{"compound": "Ba2Pd4Zn3Ga", "space_group": "P-4m2", "method": "r2SCAN", "lightness (L*)": 83, "CIELAB a*": -3, "color parameter b*": 11, "C* value in CIELAB color space": 11}